1. transition state 2 along the aqueous HF2⁻ pathway cleaving Si-C in Si(CH3)(OH)2-CH3, a cluster representing a low-k organosilicate, 3 further explicit waters, etchant at 1 mol/L, associative path; at this point: Si-C breaks and H transfer: ωB97M-V/SMD//B3LYP-D4 Si(central)–C(leaving) Wiberg index 0.35, IAO net charge q(Si) of the central atom 1.78 e, leaving C atom charge (IAO) -0.97 e